Computed values

formula; symmetry; functional; noncollinear (NCL) energy gain ΔE vs. the lowest collinear (CL) state [meV per magnetic atom]; non-collinear energy gain ΔE at fixed cell and atomic positions [meV per magnetic atom]; energy lowering from the most stable planar or collinear to a non-coplanar spin structure [meV per magnetic atom]; energy gain of the lowest magnetic state found (collinear or noncollinear) over the trial's own order [meV per magnetic atom]; m_net per magnetic atom (spins free to rotate) [Bohr magnetons]; magnetisation μ₀M with spins free to rotate [T]
MnCo3Ge2; P-3m1, no. 164; DFT-r2SCAN; 0.0; 0.0; 0.0; 0.0; 1.52; 1.01
wolframite-type MnMoO4; -; r²SCAN+U; 0.0; 0.0; 0.0; 0.0; 0.00; 0.00